Compound  Space group  Case  Functional  Remark  Result
CeMnSi  P4/nmm  (001) facet  RPBE  -  N adsorption energy (RPBE) -1.16 eV
Tb3InS  Pnma  (103) facet  RPBE  -  N adsorption energy (RPBE) -2.26 eV
B33 HfNi  -  (010) facet  RPBE  -  N adsorption energy (RPBE) -1.32 eV
CoNi7Si8  P-1  -  RPBE  -  N adsorption energy (RPBE) -0.07 eV
Sc3Si2  P4/mbm  (211) facet  RPBE  -  N adsorption energy (RPBE) -2.74 eV
MgZrGa2  P4/mmm  (111) surface  RPBE  -  N adsorption energy (RPBE) -0.82 eV
ScGe2  Cmcm  -  RPBE  −0.46 eV on another face  N adsorption energy (RPBE) -0.17 eV
La3AsS3  P213  (100) facet  RPBE  -  N adsorption energy (RPBE) 0.46 eV
Pd7Cd4Ga6  Im-3m  (111) surface  RPBE  -  N adsorption energy (RPBE) 0.43 eV
D022 TiAl3  I4/mmm  (112) surface  RPBE  -  N adsorption energy (RPBE) -1.12 eV
Ru3Ir5  I-4m2  (114) surface  RPBE  -  N adsorption energy (RPBE) -0.49 eV
Zr2Te3  R-3  (2-1-13) facet  RPBE  -  N adsorption energy (RPBE) -0.86 eV
ScZr2N2  R-3m  (01-15) facet  RPBE  -  N adsorption energy (RPBE) -2.45 eV
Mn2Co3Al  P-3m1  (10-12) facet, slab: large  RPBE  -  N adsorption energy (RPBE) -1.20 eV; O adsorption energy (RPBE) -1.04 eV; ΔE_N* − ΔE_O* (RPBE) -0.169 eV
Ti8CN3  C2/m  (20-1) facet  RPBE  -  N adsorption energy (RPBE) -2.28 eV
TiNb4C4  I4/m  (001) facet  RPBE  -  N adsorption energy (RPBE) -2.08 eV